Calculations on NaO6Ra2Re (Fm-3m) with r²SCAN (remark: doubtful) yield a hole effective mass (harmonic mean over directions) of 3.834 m_e.

Calculations on AgAlS2 (R3m) with GGA-PBEsol yield a hole effective mass (harmonic mean over directions) of 0.631 m_e and a median optical excitation energy of 5.549 eV.

With GGA-PBEsol, we obtain for hexagonal perovskite barium nickelate (+2% equibiaxial strain in (11-20)) a hole effective mass (harmonic mean over directions) of 1.947 m_e, an E_strain of 6.203 meV per atom and an average of the two in-plane principal stresses (tension taken as positive) of 3.998 GPa.

Calculations on Mg2PbZnS4 (Pm) with GGA-PBEsol (remark: doubtful) yield a hole effective mass (harmonic mean over directions) of 0.568 m_e.

With HSE, we obtain for C6H18Cr2N12 (R-3) (under uniaxial strain of +1.6% in the [1-100] direction, other dimensions fixed) (remark: doubtful) a hole effective mass (harmonic mean over directions) of 6.603 m_e.

Calculations on Ruddlesden-Popper Ba2O4Zr (I4/mmm) with GGA-PBEsol yield a hole effective mass (harmonic mean over directions) of 1.513 m_e.

Calculations on scheelite SrWO4 (I41/a) with r²SCAN yield a hole effective mass (harmonic mean over directions) of 2.510 m_e.

Calculations on C10Br8N2 (P21/c) with rVV10 (remark: doubtful) yield a hole effective mass (harmonic mean over directions) of 3.286 m_e.

Calculations on LaMg2O6Ta (R-3) with r²SCAN (remark: doubtful) yield a hole effective mass (harmonic mean over directions) of 2.718 m_e.

Calculations on BaAl2O4 (P6322) (+2.4% uniaxial strain along [0001], other dimensions held) with r²SCAN (remark: doubtful) yield a hole effective mass (harmonic mean over directions) of 2.080 m_e.

With SCAN, we obtain for MgHg2ZnTe4 (Pmm2) a hole effective mass (harmonic mean over directions) of 0.103 m_e.

Calculations on CdSe (R-3m) (on the lattice of CdTe) with GLLB-SC yield a hole effective mass (harmonic mean over directions) of 1.336 m_e. Experimentally, unstrained CdSe (P63mc) has a hole mass of 0.6 m_e (density-of-states).